Simulation summary

r2SCAN+rVV10 gives the (311) surface of PbPo (space group Fm-3m) a surface formation energy of 0.4 J/m^2.